LiSrAl3P4 (P-43m) by DFT (PBE) (remark: doubtful: it includes the strain energy of another functional's geometry) -> ΔH_f -0.57 eV per atom
GaAlSb2 (Cm) by PET-OMAD-S (machine-learned potential) -> ΔH_f -0.12 eV per atom
TaWMo (I4mm) by DFT (PBE) (remark: doubtful: it includes the strain energy of another functional's geometry) -> ΔH_f -0.13 eV per atom
BiSbBr6, atomically thin sheet by MACE-MPA-0 (machine-learned potential) -> ΔH_f -0.89 eV per atom
GaAlAsSb (P3m1) by DFT (PBEsol) -> ΔH_f -0.22 eV per atom
Sn5ZnO6 (Pm), atomically thin sheet, 1 layer by DFT (r2SCAN) (remark: doubtful: it includes the strain energy of another functional's geometry) -> ΔH_f -1.31 eV per atom
ZrSiSe (P4/nmm) by MACE-MPA-0+D3(BJ) (machine-learned potential) -> ΔH_f -1.21 eV per atom
GaAlN2 (Pmc21) by DFT (PBEsol) (remark: doubtful: it includes the strain energy of another functional's geometry) -> ΔH_f -0.99 eV per atom
TiWMoReS8 (Pmm2) by PET-MAD-S 1.6 (machine-learned potential) (remark: doubtful: it includes the strain energy of another functional's geometry) -> ΔH_f -0.98 eV per atom
InAlSbAs (Pmn2_1) by DFT (r2SCAN) -> ΔH_f -0.36 eV per atom
O1-NiO2 by vdW-DF -> ΔH_f -0.83 eV per atom
Ga2TeSe (P-3m1), atomically thin sheet, 1 layer by PET-OMAD-S+D3(BJ) (machine-learned potential) -> ΔH_f -0.26 eV per atom
Cd4S2TeSe (Pm) by PBE+D2 (remark: doubtful: it includes the strain energy of another functional's geometry) -> ΔH_f -0.42 eV per atom
ScSnSbTe4 (R3m), atomically thin sheet, 1 layer by LAK (remark: doubtful: it includes the strain energy of another functional's geometry) -> ΔH_f -0.45 eV per atom
MgZn3S4 (P3m1) by PET-MAD-S 1.6 (machine-learned potential) -> ΔH_f -1.17 eV per atom
RbAgTiO3 (C2/c) by DFT (PBEsol) -> ΔH_f -2.02 eV per atom